At the r2SCAN+rVV10 level, LaHCl2 [R3m] shows an electron density of states mass of 11 m_e, an effective density of conduction states at 300 K of 9.2e+20 per cm³, a distance to the next conduction band of 0.10 eV, a hole mass of 3.2 m_e, a hole density of states mass of 11 m_e and an effective density of valence states at 300 K of 8.6e+20 per cm³.